DFT results

When a surface Si atom (bonded to 3 N, and to F of the adsorbate; 0.3 Å below the adsorbate-free surface's top heavy atom; one of 3 alike) beside reacted MoF6 (split into F3Mo (on N) and 3 × F (on Si)) on bare β-Si3N4(0001) (coverage 0.67 per nm²) is calculated with PBEsol ΔSCF on r2SCAN+rVV10 geometries (remark: its lab check passed, but had no case like this; the surface is metastable, as it has a lower form; other products may be lower), the Si 2p3/2 BE (vs. E_vac of the adsorbate-free surface, one-point calibration to experiment) is 107.18 eV and the Si 2p3/2 chemical shift referenced to the substrate's own Si 2p3/2 line is 0.45 eV.
We ran HSE06 ΔSCF on r2SCAN+rVV10 geometries on a Si atom (in SiH3; bonded to 3 H, and to 2 La of the surface) of reacted Si2H6 (split into SiH3 (on O) and SiH3 (on La)) on pristine hexagonal La₂O₃(0001) (coverage 0.83 per nm²) (remark: its lab check passed, but had no case like this; other products may be lower; a little less sure, as it converged slowly) and found that its Si 2p3/2 BE (vs. E_vac of the adsorbate-free surface, one-point calibration to experiment) is 103.83 eV.